Calculated properties

Task: estimate the N12 result for BeHg3S4 in I-42m (remark: doubtful).
Answer: relative permittivity εr (electronic contribution, averaged over directions) 8.288 and orientationally averaged refractive index in the long-wavelength limit 2.879